DFT results

oxygen vacancy (V_O) in low-density amorphous InGaZnO₄ (ρ = 5.24 g/cm³), Fermi level at the conduction band minimum, against ½O2 by r2SCAN meta-GGA (remark: a learned potential made the glass; not checked against measurements) → standard deviation over samples of the formation energy at the most stable site (charge +2) 0.20 eV